First-principles data

Formula; Symmetry; Method; Remark; Bulk elastic modulus [GPa]
tetragonal Fe3RuPt4; I4/mmm; MACE-MPA-0 (machine-learned potential); not the ground state; 235
RbScGeCl6; P312; MACE-MPA-0 (machine-learned potential); -; 13